r2SCAN+rVV10 run on a single Mo adatom on Mo(110) with Sb in a quarter of its top layer (remark: the added element's arrangement is assumed) finished: shortest adatom–Mo bond length at the global-minimum site = 2.38 Å, adsorption height at the most stable site, measured from the clean surface's topmost atom = 1.26 Å, Bader charge in the ground-state adsorption site = -0.02 e, absolute value of the Hirshfeld-projected spin moment on the adatom, most stable site = 0.00 μB